{"formula": "HfZr3Se8", "sg": "P-43m", "xc": "HSE06@PBE", "calculated band gap Eg [eV]": 1.5}